Computed values

With PBEsol, we obtain for CrW2Ni9 [P-3m1, no. 164] a density of states within about 0.4 eV of the Fermi level of 1.156 states/eV per atom, a spin polarisation near the Fermi level of 27.87 %, a shear modulus (Hill average) of 94.54 GPa, a Young's modulus (Hill average) of 251.2 GPa, a highest zone-centre vibration of the computed cell of 281.9 cm⁻¹ and a largest spin moment on one atom of 2.891 μB.
Calculations on Ta2Co [I4/mcm] with WC yield a density of states within about 0.4 eV of the Fermi level of 0.929 states/eV per atom.
Calculations on ScCo2Ag [P4/mmm, no. 123] with r2SCAN+rVV10 yield a density of states within about 0.4 eV of the Fermi level of 0.573 states/eV per atom, a spin polarisation near the Fermi level of -52.21 % and a largest spin moment on one atom of 1.426 μB.
With PBEsol, we obtain for CuAgAl2O4 [I-4] a density of states within about 0.4 eV of the Fermi level of 0.489 states/eV per atom and a highest zone-centre vibration of the computed cell of 784.6 cm⁻¹.